MgCuAl2 in Cmcm, Si substituting for Al, 1 in 16 by DFT-PBEsol -> density of states within about 0.4 eV of the Fermi level 0.263 states/eV per atom
TiW2 in P-3m1, Zr substituting for Ti, 1 in 9 by DFT-PBEsol -> lattice constant a 4.448 Å, lattice constant c 2.757 Å, mean distance from the doped site to its 8 nearest neighbours 2.776 Å, change in volume per atom 1.107 %